tetragonal AsCdPd5 in No. 123 by PBEsol => phonon-limited basal-plane resistivity at 300 K 9.315 uOhm cm, phonon contribution to the c-axis resistivity at 300 K 7.654 uOhm cm, λ_ep 0.179, electronic mean free path ℓ at 300 K 17.86 nm